Computed values

crystal & symmetry & case & theory & remark & result \\
\hline
freestanding (011)-oriented ZrO2 thin film 8 cation layers thick, cut from the ferroelectric orthorhombic Pca2_1 phase & - & polar along c, unpassivated, lateral cell optimized, areas and face polarities as cut & r2SCAN+rVV10 & not checked against measurements; the film left that phase as it relaxed, and what it became depends on the search & average cation Bader charge in cation layer 1 (counted from the positive polar surface) 2.62 e; average cation Bader charge in cation layer 2 (counted from the positive polar surface) 2.64 e; average cation Bader charge in cation layer 3 (counted from the positive polar surface) 2.66 e; average cation Bader charge in cation layer 4 (counted from the positive polar surface) 2.66 e; average cation Bader charge in cation layer 5 (counted from the positive polar surface) 2.66 e; average cation Bader charge in cation layer 6 (counted from the positive polar surface) 2.66 e \\
single-silanol-terminated (101) surface of α-cristobalite SiO2 with a hydroxyl density of 4.9 nm⁻² & - & etch step (*O)SiF3 + MeOH(g) → *OH + SiF3(OCH3)(g) (MeOH breaking the last Si-O back bond; once the site has reacted with 2 HF), in-plane cell area of 1.63 nm² & r2SCAN+rVV10 & the saddle covers only a later part of the step & ΔZPE‡ (relative to the adsorbed state) -0.08 eV; zero-point vibrational energy (ZPVE) contribution to the transition state energy relative to isolated reactants -0.03 eV \\
cobalt & #194 & randomly distributed N interstitials, 6.2 defects per 100 lattice sites, initialized ferromagnetically & GGA-PBEsol & - & approx. Co share of PDOS(EF) 99 %; approx. N share of PDOS(EF) 1 % \\
amorphous Al2O3 with 7.2 OH per nm² & - & reaction C5HF6O2* + H* → Hhfac at a full inhibitor layer of hexafluoroacetylacetone (enol) (bound by Hhfac + OH* → C5HO2F6* + H2O; 2.7 per nm²), 1.11 nm² cell & r2SCAN+rVV10 & one patch of a glass that a learned potential made; the slab has a lower form & atoms-in-molecules (AIM) charge of the reacting Al atom at the transition state 2.59 e; atoms-in-molecules (AIM) charge of the reacting H atom at the transition state 0.67 e \\
clean Ru(0001) surface & - & reaction [C2H3O2]* + Ru(chd)(CO)3 → [C2H3O2]Ru(chd)(CO)2* + CO (Ru(chd)(CO)3 = tricarbonyl(1,3-cyclohexadiene)ruthenium) at a full inhibitor layer of acetic acid (bound by AcOH → C2H3O2* + ½ H2; 7.6 per nm²), 1.57 nm² surface unit cell, gas-phase pressure of 10 Pa & transition-state theory on r2SCAN+rVV10 & not checked against measurements; an unconfirmed saddle; with estimated vibrations & Arrhenius parameter Ea for the rate constant from the adsorbed state at 250 °C 2.29 eV; log10 of the forward prefactor in s⁻¹ at 250 °C, with the adsorbed state as the initial state 10.2; decadic logarithm of the rate coefficient in s⁻¹ for reaction out of the adsorbed state at 250 °C -11.8; log10 of the reverse rate constant in s⁻¹ at 250 °C 6.9; log10 of the reactive uptake coefficient at 250 °C -26.5 \\
amorphous InGaZnO4 of low density (4.75 g/cm³) & - & O atom (bonded to 1 Ga and 3 Zn; to 1 Ga and 2 Zn without the defect; 3.57 Å from the defect) at an O vacancy holding one H (charge +1; as H on metal; the missing O was bonded to 2 Ga and 1 Zn; nearest metals Zn at 2.0 Å, Ga at 2.5 Å, Ga at 3.3 Å, In at 3.6 Å and In at 3.7 Å) & HSE06 on r2SCAN geometries & such values missed their lab check; a learned potential made the glass; includes a lasting rearrangement of the glass; the sign means little, as η is near 1 & ¹⁷O quadrupole coupling constant (C_Q) 3.81 MHz \\
gas-phase ion-pair formation e⁻ + TiF2(NMe2) → TiF(NMe2)⁺ + F⁻ + e⁻ & - & - & PBE0-D3(BJ)//ωB97X-D3(BJ) & not checked against measurements & thermodynamic threshold (T = 0 K) 9.71 eV \\
an adlayer of CHC on Si-terminated Mo5Si3(110) & - & 1.01 nm² cell & rev-vdW-DF2 & the surface itself rearranges & work function at a coverage of 9.9 per nm² 3.55 eV; average QTAIM (Bader) charge per adsorbate at 9.9 nm⁻² -1.13 e; work function at a coverage of 11.9 per nm² 3.29 eV; average QTAIM (Bader) charge per adsorbate at 11.9 nm⁻² -1.20 e \\